Simulation summary

Q: What does RPA@PBEsol//r2SCAN+rVV10 give for H₂S on fluorinated β-phase Ga₂O₃(010) with terminal and bridging F densities of 2.9 and 8.7 nm⁻² (0.73 intact molecules per nm²) (remark: not checked against measurements; the surface is metastable, as it has a lower form)?
A: The adsorption energy, defined as E(adsorbate/surface) − E(surface) − E(free adsorbate) is -1.02 eV.

Task: estimate the LAK on r2SCAN geometries result for an O atom (bonded to 2 Ga and 1 Zn; 2.66 Å from the defect) at interstitial H (charge -1; as H on metal; nearest metals Ga at 1.7 Å, Zn at 1.8 Å, Zn at 2.1 Å, Zn at 3.3 Å and Ga at 3.7 Å) in amorphous InGaZnO4 of low density (5.53 g/cm³) (remark: such values missed their lab check; a learned potential made the glass; usually not the lowest form at this charge; includes a lasting rearrangement of the glass).
Answer: C_Q (e²qQ/h) of ¹⁷O 5.46 MHz

Q: What does DFT-r2SCAN give for Sn on a lattice site paired with B on a lattice site in Si (lowest-energy structure taken separately for each charge)?
A: The ΔV_rel (q = -1, E_F = E_V) is -5.8 Å3, the defect relaxation volume in charge state -1 at E_F = E_CBM is -3.0 Å3, the biaxial strain coefficient of the formation energy ((001) plane, tensile strain positive) in charge state -1, Fermi energy at the valence-band maximum is 44 meV/%, the strain sensitivity of the defect formation energy under [110] uniaxial tensile stress, signed minimum over orientations (q = -1, Fermi level at VBM) is 16 meV/% and the upper limit over orientations of the formation energy vs. tensile strain slope, uniaxial stress along [110], charge -1, Fermi energy at the valence band edge is 26 meV/%.

Q: What does transition-state theory on r2SCAN+rVV10 give for the reaction Si-N + H2 → Si-H + H-N of one molecule with one Si-N bond in Si-rich hydrogenated amorphous silicon nitride (a-SiN:H, 13 at.% H, Si₅₂N₅₆H₁₆ supercell) (one representative bond, d(Si–N) = 1.71 Å, forming ∠Si–N–Si = 105° and 117°, attacked Si bound to 4 N, leaving N to 3 Si) (remark: not checked against measurements; the glass is a bond-switching model; other bonds change too; the attacked bond doesn't fully break; no tunnelling or back reaction)?
A: The log10 of the attempt frequency in s⁻¹ at 25 °C, including the zero-point energy factor is 11.0, the log10 of the rate constant in s⁻¹ from the pre-reaction complex at 400 °C is -6.6, the reaction rate per bond at 400 °C in equilibrium with a gas reservoir at 1 bar (log10 of the value in s⁻¹) is -11.3, the log10 of the attempt frequency in s⁻¹ at 400 °C, including the zero-point energy factor is 11.0, the log10 of the rate constant in s⁻¹ from the pre-reaction complex at 900 °C is 0.8 and the reaction rate per bond at 900 °C in equilibrium with a gas reservoir at 1 bar (log10 of the value in s⁻¹) is -3.8.

Task: estimate the r2SCAN+rVV10 result for the reaction [C3H7O]* + HfCp(NMe2)3 → NMe2* + [C3H7O]Hf(C5H5)(NMe2)2 (HfCp(NMe2)3 = (cyclopentadienyl)tris(dimethylamido)hafnium) at a full inhibitor layer of isopropanol (bound by iPrOH → C3H7O* + ½ H2; 4.0 per nm²), less one molecule per cell, on clean W(110) (cell footprint 1.48 nm²) (remark: not checked against measurements).
Answer: reaction energy to the adsorbed products, relative to the separated reactants -0.54 eV and ΔE_rxn (separated reactants → separated products) 0.31 eV

Task: estimate the PBE0-D3(BJ)/SMD//B3LYP-D4 result for the reaction of the F⁻ anion with GeCl₃–OGeH₃ (model compound for GeO₂) that cleaves the Ge–O linkage in water (3 extra explicit H2O, [etchant] = 1 M, associative pathway) (remark: this method missed its lab check).
Answer: Gibbs free energy of the fourth transition state (Ge-O bond cleavage) relative to the separated reactants at 25 °C 28.6 kJ mol⁻¹ and relative Gibbs energy of the post-reaction complex (25 °C, separated reactants as zero) 2.9 kJ mol⁻¹

Q: What does scalar-relativistic MP2 give for a neutral Al atom interacting with a neutral In atom in vacuum (lowest state found, impact parameter b = 0, vs. E_cm) (remark: not checked against measurements)?
A: The classical turning point at 1000 eV is 0.532 Å and the classical turning point at 3000 eV is 0.360 Å.

Q: What does rev-vdW-DF2 give for a single Mo-for-Ni substitution 1.6 Å under the mixed Ni–Si termination of NiSi(010) (b < a < c setting)?
A: The perpendicular height of molybdenum measured from the outermost atoms of the clean surface is -1.22 Å, the off-site displacement of Mo is 0.49 Å, the shortest d(Mo–Si) is 2.43 Å, the shortest d(Mo–Ni) is 2.61 Å, the atoms-in-molecules (AIM) charge of molybdenum is 0.20 e and the largest shift in a host atom's position is 0.71 Å.

Task: estimate the HISS result for an interstitial N2 molecule in amorphous In-Ga-Zn oxide (In:Ga:Zn = 2:2:1) (at a site beside a void where it rests at charge 0 as an N2 molecule, with N bonded to Zn at 2.25 Å, and N bonded to no metal, Fermi level at the conduction band minimum, against N2 gas) (remark: a learned potential made the glass; not checked against measurements; without dispersion; one site in one model; includes a lasting rearrangement of the glass).
Answer: E_f (q = 0) 1.09 eV

Q: What does DFT-PBEsol give for Na₂In in C222₁, No. 20 (r²SCAN geometry, a < c < b setting) (remark: its Fermi surface is small, so slight doping could change this greatly)?
A: The product of bulk resistivity and electron mean free path for current along a, with constant mean free path is 163 ×10⁻¹⁶ Ω m², the resistivity–mean free path product for transport along b, constant-λ approximation is 204 ×10⁻¹⁶ Ω m², the ρ₀λ product along c (constant mean free path approximation) is 154 ×10⁻¹⁶ Ω m² and the ρλ product (constant mean free path, from the direction-averaged conductivity) is 171 ×10⁻¹⁶ Ω m².

Task: estimate the HSE06 on r2SCAN geometries result for an O atom (bonded to 1 In and 3 Zn; 3.36 Å from the defect) at an O vacancy holding two H (charge +2; as one H on metal and a hydroxyl; the missing O was bonded to 3 In and 1 Zn; nearest metals Zn at 1.9 Å, In at 2.2 Å, In at 2.2 Å, In at 2.7 Å and Zn at 3.3 Å) in amorphous In-Zn oxide (In:Zn = 1:1) (remark: such values missed their lab check; a learned potential made the glass; the structure isn't a minimum in HSE06).
Answer: C_Q (e²qQ/h) of ¹⁷O 2.48 MHz

Task: estimate the RPBE on rescaled r2SCAN geometries result for one sulfur atom captured by a single vacancy in Cu in Fm3̄m, No. 225 (S coordinated by 12 Cu) (remark: not checked against measurements).
Answer: binding energy of interstitial sulfur to the vacancy excluding ZPE (positive for attraction) 2.61 eV and trapping energy of interstitial sulfur at the vacancy (positive if trapping is favourable, including r2SCAN zero-point energy) 2.65 eV

Task: estimate the r2SCAN-D4//ωB97X-D3(BJ) result for the CoF(CO)₂⁺ + CO + 2e⁻ channel in electron ionization of gas-phase CoF(CO)₃ (remark: not checked against measurements; a ground state's spin is unsure).
Answer: thermochemical threshold at 0 K 10.23 eV

Q: What does DFT-r2SCAN give for an O vacancy with added 2 H near the interface of amorphous Al2O3 on amorphous In3GaZn2O8 (2.6 Å into the amorphous In3GaZn2O8 from interface 1) (remark: one site in one model; shallow levels aren't counted; the passivant doesn't stay bonded at the defect; the defect moves or rebonds away from this site; includes a wider rearrangement of the stack)?
A: The equilibrium trap charge state with E_F at E_v of a-In₃GaZn₂O₈ is 4 e and the stable charge q with the Fermi energy at the amorphous In₃GaZn₂O₈ conduction-band edge is 2 e.

Task: estimate the DFT-PBEsol result for interstitial F in a metal/insulator/metal stack of amorphous HfO₂ between W(110) electrodes, with 6.2 more O per nm² (interface 1, 2.2 Å from the electrode's surface plane, 8.8×10¹³ /cm²) (remark: one site in one model; only its sign was checked against measurements).
Answer: ΔΦ_e, positive for increasing effective work function 0.01 eV

Task: estimate the r2SCAN on r2SCAN+rVV10 geometries result for intact adsorbed CF on (111)-oriented CoSi₂ with a bare surface ending in the atomic planes Si, Co, Si (surface coverage 0.91 nm⁻²) (remark: at best metastable, as a reacted form is lower; a bond of the surface opens).
Answer: surface work function in the presence of the adsorbate 5.42 eV

Task: estimate the LAK on r2SCAN geometries result for a Ga atom (neighbours O at 1.86, 1.88, 1.92, 1.95 and 2.07 Å; nearest metal Zn at 2.79 Å; 4.07 Å from the defect) at an O vacancy (charge +1; the missing O was bonded to 2 Ga and 1 Zn; nearest metals Ga at 1.6 Å, Ga at 1.8 Å, Zn at 2.5 Å, Ga at 3.4 Å and Zn at 3.5 Å) in amorphous indium gallium zinc oxide with an atomic ratio of In:Ga:Zn = 1:3:6 (remark: a learned potential made the glass; this form is never the stable one in HSE06).
Answer: integrated s spin density within the atom's PAW sphere -0.001 electrons, spin-up minus spin-down p occupancy of the atom's PAW sphere -0.002 electrons and local d spin magnetization in the PAW sphere 0.000 electrons

Q: What does ωB97X-D3(BJ) give for an intermediate minimum on the potential energy surface for the gas-phase ligand exchange Rh(CH₂CHCH₂)₃ + AlH(CH₃)₂ → RhH(CH₂CHCH₂)₂ + Al(CH₂CHCH₂)(CH₃)₂ (singlet state, old and new bonds both present)?
A: The molar entropy at 298 K and 1 bar referenced to the isolated reactants is -185.1 J/(mol K), the internuclear distance R(Rh–Al) of the additional bond between the two reactant fragments is 3.01 Å, the Mayer bond order of the additional Rh–Al bond between the two reactants is 0.17 and the sum of Hirshfeld charges on the atoms of the first reactant is 0.17 e.

Q: What does PBE0-D3(BJ)//ωB97X-D3(BJ) give for gaseous Nb(NtBu)H⁻ (quartet, anion of: (tert-butylimido)hydridoniobium) (remark: the doublet is spin-contaminated, so the true gap may differ much; a ground state's spin is unsure)?
A: The electronic energy difference E(doublet) − E(quartet) is 0.10 eV.

Task: estimate the r2SCAN with half a core hole result for an O atom (neighbours Ga at 1.85 Å (which has 4 O), Ga at 1.88 Å (4 O), In at 2.12 Å (5 O); 2.57 Å from the defect) at an O vacancy (charge 0; the missing O was bonded to 1 In, 1 Ga and 1 Zn; nearest metals Zn at 1.5 Å, Ga at 1.6 Å, In at 2.5 Å, Ga at 3.1 Å and Ga at 3.1 Å) in amorphous indium gallium zinc oxide with an atomic ratio of In:Ga:Zn = 1:3:2 (1 eV broadening applied, energy calibrant: measured ZnO peak) (remark: such values missed their lab check; a learned potential made the glass).
Answer: O K-edge XANES onset energy at σ = 0.25 Mb 531.81 eV, normalized first moment of the O K-edge XAS spectrum over 528–548 eV 538.94 eV, energy position of peak 1 of 3 in the O K-edge X-ray absorption near-edge structure 535.0 eV, O K-edge XAS peak position (peak 2 of 3) 538.3 eV and E_peak (O K-edge absorption, peak 3 of 3) 546.9 eV

Task: estimate the RPBE on rescaled r2SCAN geometries result for an isolated 1.84 nm thick (110) slab of CuAl₂ in I4/mcm, No. 140 (17-atomic-layer slab with two Al-terminated surfaces, each cleaved 1.35 Å above the underlying Al layer, top side carrying an ordered F adlayer of 4.9 × 10¹⁴ atoms/cm²) (remark: this method missed its lab check on elements' work functions).
Answer: mean work function φ (upper and lower surfaces) 4.25 eV

Task: estimate the DFT-r2SCAN result for the 1/6⟨2-203⟩ Frank–Shockley partial in ZnO in P6₃mc, No. 186 (b = 1/6⟨2-203⟩, line direction ⟨11-20⟩, stacking fault on (0001), lowest-energy core structure found, dislocation dipole array with core separation 13 Å) (remark: not checked against measurements).
Answer: minimum bond angle at the O core 83 deg, maximum bond angle at the O core 136 deg, lower bound of the signed atomic volume change (Voronoi, vs. bulk) at the oxygen core -8.2 % and upper limit of the per-atom Voronoi volume change with respect to the perfect crystal, O core 13.6 %

Task: estimate the DFT-PBEsol result for a substitutional Pb impurity at the In site in InP (q = +1).
Answer: Pb–P distance to the 4 nearest P neighbors 2.62 Å and harmonic lead–phosphorus stretch constant for the 4 closest phosphorus atoms 5.4 eV/Å²

Task: estimate the DFT-r2SCAN result for Ca₄In₂N in I4₁/amd, No. 141 (r2SCAN-relaxed structure).
Answer: Fermi velocity averaged over the Fermi surface 5.02 ×10⁵ m/s

Task: estimate the scalar-relativistic r2SCAN result for a neutral Tl atom interacting with a neutral Pb atom in vacuum (lowest-energy electronic state found).
Answer: energy difference ΔE between the second-lowest and lowest electronic configurations found at a separation of 2.4 Å 0.60 eV and energy difference ΔE between the second-lowest and lowest electronic configurations found at a separation of 2.6 Å 0.95 eV

Q: What does r2SCAN on r2SCAN+rVV10 geometries give for a substrate-free HfO₂ film with a thickness of 6 cation layers, cut parallel to the (001) plane of the polar Pca21 crystal (polar axis c, with 2 × (OH⁻ added on the positive face and H⁺ added on the negative face) per 26 Å² cell, faces named by its polarization as cut) (remark: not checked against measurements; the film left that phase as it relaxed, and what it became depends on the search)?
A: The surface excess energy per unit area relative to the parent crystal and gaseous H₂O at 0 K, averaged over both sides is 0.291 J/m² and the energy with respect to the bulk monoclinic (P21/c) phase and isolated H₂O at 0 K is 141.0 meV per cation.

Task: estimate the RPBE//r2SCAN+rVV10 result for hydroxylated rutile SnO2(110), with 4.7 terminal OH and 4.7 bridging OH per nm², after replacing 7.0 OH per nm² by F (simulation cell with a 1.29 nm² cross-section parallel to the surface) (remark: sensitive to the slab's thickness).
Answer: change in the vacuum level from the unmodified surface, with potentials aligned deep in the slab 1.72 eV

Q: What does r2SCAN-D4//ωB97X-D3(BJ) give for the gas-phase dissociative electron attachment e⁻ + MoOCl(NH2) → MoO(NH2) + Cl⁻ (remark: not checked against measurements; a ground state's spin is unsure)?
A: The thermochemical threshold at 0 K is 0.88 eV.

Q: What does rev-vdW-DF2 give for the (011) TiSi₂ surface in Fddd, No. 70 (outer planes as cut: Ti2/Si2/Si2/Ti2 at depths of 0.0/1.0/2.0/3.0 Å, axes: 4.8 × 8.3 × 8.5 Å) (remark: not checked against measurements)?
A: The surface formation energy (at mid-range chemical potentials) is 2.91 J/m², the surface formation energy (Si-poor limit) is 2.86 J/m² and the surface formation energy (Si-rich limit) is 2.96 J/m².

Task: estimate the scalar-relativistic Hartree-Fock result for a neutral Al atom interacting with a neutral Br atom in vacuum (lowest-lying state found, measured from the free-atom dissociation limit) (remark: not checked against measurements).
Answer: interaction energy at a separation of 0.2 Å 8670.0 eV, interaction energy at a separation of 0.25 Å 5428.5 eV, interaction energy at a separation of 0.3 Å 3541.5 eV, interaction energy at a separation of 0.35 Å 2404.3 eV, interaction energy at a separation of 0.4 Å 1701.6 eV and interaction energy at a separation of 0.45 Å 1250.6 eV

Q: What does PBE0-D3(BJ)/SMD//B3LYP-D4 with no outer waters and a literature proton hydration energy give for the aqueous-phase conversion of [MnCl(H₂O)₅]⁺ to [MnCl(OH)(H₂O)₄] with release of H⁺ (remark: the same calculation in ωB97M-V/SMD missed its lab check; the method's mean absolute error on like measurements is 4.1 log units; a structure keeps a stray imaginary mode)?
A: The −log K_a at 25 °C is 15.7.

Task: estimate the rev-vdW-DF2 result for an ordered monolayer of the thiol C6H6S (R-SH → RS* + ½ H2, R = phenyl) on uncoated TiN(100) substrate (4.48 molecules per square nanometre, with 2 in the computational cell) (remark: not checked against measurements).
Answer: reaction energy per molecule relative to the uncoated surface and gas-phase molecules (negative = favorable) -1.37 eV, energy change per unit area on reaction of the gas with the uncoated surface (negative if energy is released) -6.1 eV/nm² and substrate work function before coating 3.18 eV